[r2SCAN+rVV10] Ba2IrAuN [P4/mmm]: density of states at the Fermi energy = 0.37 per eV per atom
[r²SCAN] Mo5Cr [Cmmm]: density of states at the Fermi energy = 0.50 per eV per atom
[r2SCAN+rVV10] CaGa2Sb2 [P63/mmc]: density of states at the Fermi energy = 0.033 per eV per atom
[r²SCAN] Ba2Pd6BiP [Pmmn]: density of states at the Fermi energy = 0.45 per eV per atom